Simulation summary

rhombohedral Ti<sub>2</sub>SbS [R3m] / optB86b-vdW / formation enthalpy -1.00 eV/atom
tetragonal InBN<sub>2</sub> [P-4m2] / PET-MAD-S 1.6+D3(BJ) (machine-learned potential) / formation enthalpy -0.14 eV/atom
Ba2HfS2Te2 [I4/mmm] / LDA (remark: doubtful: it includes the strain energy of another functional's geometry) / formation enthalpy -1.82 eV/atom
rhombohedral Ba<sub>2</sub>AuO<sub>2</sub>Br [R-3m] / BLYP / formation enthalpy -2.20 eV/atom